{"compound": "PdS2Cl6", "space_group": "P-1", "method": "HSE06", "calculated E_gap [eV]": 2.86}
{"compound": "Ba2Cu2O3", "space_group": "C2/m", "method": "DD-r2SCANH with spin-orbit coupling", "calculated E_gap [eV]": 4.38}